Computed values

Crystal  Symmetry  System  Functional  Remark  Average electron effective mass [mₑ]  lab value
CaTiMoO6  P312  -  AM05  -  2.31  -
W4STe7  Pm, monoclinic  -  rev-vdW-DF2  -  0.51  -
CaH2GeO4  I-42d, tetragonal  -  r2SCAN  -  0.44  -
SnGeSi2O8  Pmmm, orthorhombic  under +2.25% shear between [100] and [001]  PBE  -  0.28  -
CsAuBr2Cl  Cm, monoclinic  -  PBEsol  doubtful: the gap is so narrow that the bands may be inverted  0.11  -
SnGeS4  P-3m1, trigonal  -  optB86b-vdW  -  0.41  -
In3Al3PAs5  Cm, monoclinic  -  LDA  -  0.05  -
CdZnGe2O4  Cm, monoclinic  -  PBE  -  0.38  -
In2Ga3AlN6  Cm  +2.4% biaxial strain in the (100) plane  PBE  -  0.11  -
alpha-B2O3  P3121  -  vdW-DF-C09  -  1.57  -
ScGaSi2O7  C2, monoclinic  -  mBJ  -  2.40  -
Mg8S4Se3Te  P3m1, trigonal  +0.75% biaxial strain parallel to (0001)  PBE  -  0.23  -
K3Na3Cu6As4  Cm, monoclinic  -0.75% biaxial strain parallel to (001)  PBE+D3  doubtful  0.30  -
B6N5P  R32, rhombohedral  -  GFN1-xTB (tight binding)  -  1.45  -
SrBaTi2O6  P4/mmm  +2% biaxial strain in the (001) plane  PBEsol  -  0.58  -
α-Si3N4  -  -1% biaxial strain parallel to (11-20)  GFN1-xTB (tight binding)  -  0.86  Si3N4 (amorphous): electron mass 0.5 m_e (film, approximate value)
NaLi2F3  P21/m, monoclinic  -  PBEsol  -  0.73  -
LuNaSSe  I41md  +1% uniaxial strain along [110]  PBE+rVV10L  -  0.37  -
AlNbO4  Imm2  +2% biaxial strain in the (001) plane  GLLB-SC  -  1.75  -
Mg3In2GeO8  Cm, monoclinic  -  PBEsol  -  0.27  -
NaY2CuS4  Cmcm, orthorhombic  -  PBEsol  -  0.78  -
InGaSe2  -  free-standing 2D crystal, in the InGaS2 lattice  GLLB-SC  -  0.47  -
SnSiO4  F-43m, cubic  -  LDA  -  0.51  -
SrCaTi2O6  I-42m, tetragonal  -  vdW-DF2  doubtful  0.85  -